Simulation summary

quartz-type GeO2, magnesium replacing germanium, charge -1, spin 1/2, about C2 symmetry, nucleus: Ge with 4 O at 1.73 to 1.74 Å, 4.43 Å from the atom with the most spin, mean of 2 alike by r2SCAN on HSE06 geometries => germanium-73 quadrupole coupling constant (QCC) 8.71 MHz, spin-up minus spin-down electron count in the atom's Voronoi cell 0.000 electrons